Computed values

compound & symmetry & method & shortest Se–O bond length [angstrom] & shortest Pt–O bond length [angstrom] \\
\hline
monoclinic PtSeO$_{3}$ & P2$_{1}$/m & r²SCAN+rVV10 & 1.69 & 2.00 \\